DFT (r2SCAN) gives orthorhombic Mg3Y2La3 [Immm] a states at the Fermi level of 1.19 per eV per atom. DFT (r2SCAN) predicts that tetragonal MnCuSr2O3S [P4/nmm] has a states at the Fermi level of 0.13 per eV per atom.